bare Co(0001), surface Co atom (bonded to 9 Co, and to Cl of the adsorbate; level with the adsorbate-free surface's top heavy atom; one of 9 alike) beside the adsorbed product of the step MoCl3* → MoCl2* + Cl* (earlier: MoCl5 dissociates at its bond to Cl, then the fragment gives Cl to the face), coverage 1.19 per nm²
functional: PBEsol ΔSCF on r²SCAN+rVV10 geometries
remark: its lab check passed, but had no case like this; its calibration, in a metal, may not carry over; the product may have lower forms; about the mean of a spin-split line
BE(Co 2p3/2) relative to the Fermi edge with single-line experimental calibration: 778.11 eV